Simulation summary

When Ba2CaRuO6 [I4/m, No. 87] is calculated with GGA-PBEsol (remark: not the ground state), the K0 is 122 GPa.
We ran r²SCAN on Cs3RbPb4I12 [Pm, No. 6] and found that its K0 is 13 GPa.
When Ga2Al2As3P [Cmm2, No. 35] is calculated with r²SCAN, the K0 is 78 GPa.
We ran GGA-PBEsol on ScAu4Sn [P6/mmm] and found that its K0 is 118 GPa.
We ran GGA-PBEsol on La2Au3Ga [Pmm2] and found that its K0 is 84 GPa.
When ZrCr2Mn [F-43m, No. 216] is calculated with HISS, the K0 is 194 GPa.
We ran GGA-PBEsol on LiTlO2 [P3m1, No. 156] and found that its K0 is 89 GPa.
When RuPb4P4 [P1, No. 1] is calculated with MACE-MPA-0 (machine-learned potential), the K0 is 48 GPa.